{"formula": "zinc-blende GaAs", "sg": "F-43m", "case": "Pd on Ga's site, net spin 3 μB at charge 0 and 2 μB at charge -1", "xc": "HISS", "remark": "the spin is unsure; such barriers missed their lab check, and real ones can be far lower", "Marcus barrier for electron capture in charge state 0 [eV]": 1.23, "Marcus-theory energy barrier to hole capture, initial charge -1 [eV]": 0.34}
{"formula": "palladium silicide", "sg": "P-62m, No. 189", "case": "tantalum incorporated on the silicon sublattice (TaSi), lowest-energy inequivalent site", "xc": "r²SCAN", "remark": "not checked against measurements", "dissolution energy of Ta with elemental bulk Ta and Si as reference states [eV]": 1.80}
{"formula": "gas-phase addition TS for CrO2Cl2 + NH3 → Cr(NH2O)(OH)Cl2", "case": "2-step triplet route, step 2", "xc": "ωB97X-D3(BJ)", "hydrogen–nitrogen distance for the bond that the reaction cleaves [angstrom]": 1.24, "Mayer bond order for the hydrogen–nitrogen bond that undergoes cleavage in the reaction": 0.56, "hydrogen–oxygen distance for the bond that the reaction forms [angstrom]": 1.27, "Mayer bond order of the H–O bond formed in the reaction": 0.42, "nitrogen–oxygen distance for the bond that the reaction forms [angstrom]": 1.40, "Mayer bond order of the N–O bond formed in the reaction": 0.99}
{"formula": "amorphous In-Ga-Zn oxide (In:Ga:Zn = 1:2:1)", "case": "O atom (bonded to 1 In, 1 Ga and 1 Zn; 3.16 Å from the defect) at an O vacancy (charge +2; the missing O was bonded to 2 Ga and 2 Zn; nearest metals Ga at 2.1 Å, Zn at 2.2 Å, Zn at 2.5 Å, Ga at 2.6 Å and Ga at 3.4 Å)", "xc": "r²SCAN", "remark": "not checked against measurements; a learned potential made the glass; without the cell's charged background, about 0.2 eV higher per unit of positive charge; with the core hole its sign may differ", "initial-state O 1s binding energy relative to the average for oxygen in the defect-free film [eV]": 0.18, "initial-state O 1s core-level shift (CLS) from the same atom's binding energy in the pristine structure [eV]": 0.30}